According to r2SCAN, Mg4Cu2Zn in R-3m, #166 has an E_f of 0.0 eV atom⁻¹.
At the r2SCAN+U level, NiCrSbO6 in P4_2nm, #102 shows an E_f of -1.6 eV atom⁻¹.
According to r2SCAN, Zr4Ru7As6 in Im-3m, #229 has an E_f of -0.8 eV atom⁻¹.
According to r2SCAN, Zn4NiSe5 in P1, #1 has an E_f of -0.7 eV atom⁻¹.
At the r2SCAN level, NaLiReCl6 in P-31c shows an E_f of -1.4 eV atom⁻¹.
At the r2SCAN level, ZrPd12Cu6 in R-3, #148 shows an E_f of -0.2 eV atom⁻¹.
At the r2SCAN level, Ti2NbSb2 in Cmc2_1, #36 shows an E_f of -0.4 eV atom⁻¹.
At the r2SCAN+rVV10 level, Rb4Dy3ScSe8 in R-3m, #166 shows an E_f of -2.0 eV atom⁻¹.